Relaxed structures from a DFT study of the aqueous cleavage of the Sn-O bond of Sn(OH)3-OIn(OH)2(H2O) (a cluster model of an oxide of In, Ga, Zn or Sn, such as IGZO or ITO) by acid hydrolysis with H3O⁺; 3 further explicit waters, hydrolysis

They can include metastable forms and fragments. Learned potentials proposed many of the starting structures.

The reactants' complex (16 H, 1 In, 11 O and 1 Sn atoms, charge +1, singlet), relaxed in B3LYP-D4 in a continuum of water:
29
pbc="F F F"
O 2.622 -2.93 -1.293
In 1.153 -1.658 -0.709
O 1.781 -1.817 1.433
O -0.857 -2.234 -0.083
O 1.047 0.43 -0.368
Sn -0.714 1.643 -0.327
O -2.391 2.742 -0.023
O -1.124 0.866 -2.19
O 0.375 3.238 -0.943
O 0.038 2.208 1.761
O -1.607 0.076 0.717
O 0.055 -0.315 2.781
O 0.22 -1.256 -2.696
H 2.552 -3.079 -2.249
H 1.825 -2.727 1.772
H -1.297 -1.361 0.225
H -1.398 -2.579 -0.813
H -2.305 3.617 -0.433
H -2.079 0.76 -2.33
H 1.216 2.947 -1.33
H 0.205 1.409 2.323
H -0.711 -0.313 2.147
H 1.155 -1.314 2.034
H 0.862 2.724 1.749
H -2.547 0.25 0.883
H -0.297 -0.571 3.647
H 1.698 0.721 0.291
H -0.347 -0.407 -2.583
H 0.868 -1.072 -3.395

The products' complex (16 H, 1 In, 11 O and 1 Sn atoms, charge +1, singlet), relaxed in B3LYP-D4 in a continuum of water:
29
pbc="F F F"
O 2.174 -3.49 -0.701
In 1.012 -1.855 -0.399
O 0.363 -2.385 1.679
O -1.12 -2.021 -0.799
O 1.944 -0.147 0.553
Sn -0.992 1.805 -0.386
O 1.035 2.071 -0.428
O -0.919 2.058 1.652
O -2.048 3.416 -0.924
O -2.15 0.164 -0.014
O -0.767 1.081 -2.303
O 0.42 0.032 2.782
O 1.052 -0.752 -2.314
H 2.517 -3.482 -1.608
H -0.48 -2.868 1.706
H -1.592 -1.156 -0.489
H -1.322 -2.119 -1.745
H 1.348 2.171 -1.343
H -0.424 2.86 1.883
H -2.309 3.933 -0.144
H 1.679 0.73 0.106
H 0.636 0.232 3.704
H 0.237 -1.556 2.221
H -2.413 0.113 0.919
H -1.599 0.744 -2.673
H -0.124 0.798 2.432
H 1.609 -0.04 1.481
H 0.332 -0.022 -2.349
H 1.9 -0.316 -2.498

The products' complex (16 H, 1 In, 11 O and 1 Sn atoms, charge +1, singlet), relaxed in B3LYP-D4 in a continuum of water:
29
pbc="F F F"
O -0.627 -3.628 -0.136
In 0.324 -1.864 0.331
O 0.547 -2.609 2.479
O -1.511 -0.788 0.935
O 1.489 -0.183 1.085
Sn -0.779 2.625 -0.633
O -0.208 4.533 -0.926
O -2.72 3.097 -1.049
O -0.607 1.296 -2.163
O -1.386 1.794 1.121
O 1.115 2.062 -0.011
O 2.388 -2.744 -0.089
O 0.448 -1.005 -1.7
H -0.673 -3.726 -1.099
H 0.225 -3.519 2.597
H -1.457 0.225 1.005
H -2.278 -0.988 0.374
H 0.74 4.637 -0.745
H -2.772 3.801 -1.713
H -1.428 1.236 -2.678
H 1.32 0.733 0.627
H 3.096 -2.402 0.484
H 0.062 -2.076 3.133
H -2.29 2.078 1.334
H 1.784 2.205 -0.699
H 2.423 -3.712 -0.006
H 1.397 -0.04 2.041
H 0.019 -0.093 -1.864
H 1.357 -0.945 -2.036

The reactants' complex (16 H, 1 In, 11 O and 1 Sn atoms, charge +1, singlet), relaxed in B3LYP-D4 in a continuum of water:
29
pbc="F F F"
O 2.86 -1.103 -1.323
In 0.831 -1.509 -0.349
O 1.766 -1.319 1.674
O -1.168 -1.667 0.682
O 0.732 0.649 -0.281
Sn -0.95 1.922 -0.355
O -2.666 3.014 -0.357
O -1.205 1.103 -2.184
O 0.35 3.42 -0.083
O 1.123 -3.531 -0.603
O -1.615 0.862 1.246
O 0.32 0.349 3.103
O -0.175 -1.283 -2.336
H 2.876 -0.31 -1.886
H 1.823 -2.164 2.149
H -1.477 -0.747 0.937
H -1.861 -2.041 0.114
H -2.649 3.692 -1.05
H -2.079 1.307 -2.553
H -0.127 4.259 0.032
H 3.173 -1.832 -1.885
H 0.796 1.166 3.317
H 1.242 -0.69 2.266
H 1.037 -3.979 0.251
H -2.482 1.166 1.563
H -0.4 0.619 2.48
H 1.423 1.009 0.297
H -0.845 -1.967 -2.501
H -0.653 -0.394 -2.365

The reactants' complex (16 H, 1 In, 11 O and 1 Sn atoms, charge +1, singlet), relaxed in B3LYP-D4 in a continuum of water:
29
pbc="F F F"
O -0.736 -0.04 -3.08
In -1.227 -0.983 -1.05
O 2.003 2.483 -0.021
O -1.262 -2.036 0.912
O 0.623 -0.076 -0.449
Sn 1.22 0.799 1.385
O -0.526 1.893 1.315
O 2.971 -0.171 1.05
O 2.023 1.886 2.907
O -3.004 -1.726 -1.778
O 0.306 -0.71 2.443
O 0.012 -2.761 -1.802
O -2.196 0.879 -0.33
H -1.522 0.194 -3.602
H 2.963 2.624 0.047
H -0.683 -1.53 1.59
H -2.152 -2.106 1.294
H -0.354 2.829 1.125
H 3.636 0.1 1.702
H 1.368 2.506 3.262
H -0.208 0.774 -3.017
H 0.526 -2.567 -2.605
H 1.832 2.303 -0.961
H -2.893 -2.66 -2.014
H -0.125 -0.375 3.246
H 0.659 -3.088 -1.153
H 1.377 -0.511 -0.878
H -3.049 0.729 0.109
H -1.582 1.341 0.352
